Calculated properties

m-hafnium oxide, substitutional yttrium impurity at the hafnium site (Y_Hf), charge -1, atom: Hf with 7 O at 2.03 to 2.25 Å, 3.3 Å from the defect by PBEsol ΔSCF on r²SCAN geometries (remark: such values missed their lab check, which had only other elements; the frozen core may make Hf's shifts 10 to 20% too large) → Hf 4f core-level shift (CLS) referenced to the ideal bulk crystal -0.30 eV